Co substituting for Al at the Σ3 (112)[1-10] symmetric tilt grain boundary in L1_2 Al3Sc, solute on the Al site 0.9 Å away from the interface plane, boundary area of 1.64 nm² per solute atom; DFT (r2SCAN) (remark: not checked against measurements); ΔE_seg from a substitutional site in bulk Al3Sc (negative = attractive) 0.17 eV